Computed values

r2SCAN meta-GGA gives Ni2VTiSiGe3 (space group C2/m) a volume of 13.3 Å³/atom. DFT (PBEsol) gives TiZr2HfO8 (space group Imm2) a volume of 12.0 Å³/atom. PET-OMAD-S (machine-learned potential) predicts that Ca2Cu4SiGe (space group P-3m1) has a volume of 17.7 Å³/atom. PET-OMat-S (machine-learned potential) predicts that Ir6RuMnNb4 (space group C2/m) has a volume of 15.3 Å³/atom.